the reaction HCOOH* → CHOH* + O* on Ru(0001) precovered with 2.9 PF3 per nm², 1.02 nm² cell by harmonic transition-state theory on rev-vdW-DF2 (remark: this method missed its lab check on clean surfaces' barriers) => log10(kf/s⁻¹) at 200 °C 4.1, log10(kf/s⁻¹) at 300 °C 5.5, log10(kf/s⁻¹) at 400 °C 6.5
amorphous HfO2 with 6.7 OH per nm², then modified (OH replaced by F: 5.0 per nm²), recoil ejection of HfF from the surface, kick along the outward normal to the group HfF as a whole with ligands that it shared with its neighbours, which has 5 Hf-O and 1 F-Hf bonds to the surface and whose Hf lies 4.36 Å below the highest atom, 1.19 nm² cell at 0 K, one trajectory after a recoil of 26.71 eV, the departing fragment being the kicked atoms with any ligands that hung on them, less any that have broken away by r2SCAN molecular dynamics (remark: may be off, as the trajectory didn't conserve energy well; a learned potential made the glass) => kinetic energy of the departing fragment along the surface normal at t = 10.3 fs 25.03 eV, kinetic energy of the departing fragment along the surface normal at t = 20.8 fs 22.11 eV, kinetic energy of the departing fragment along the surface normal at t = 32.8 fs 18.66 eV, kinetic energy of the departing fragment along the surface normal at t = 44.8 fs 14.13 eV, kinetic energy of the departing fragment along the surface normal at t = 58.3 fs 10.63 eV, kinetic energy of the departing fragment along the surface normal at t = 76.3 fs 7.78 eV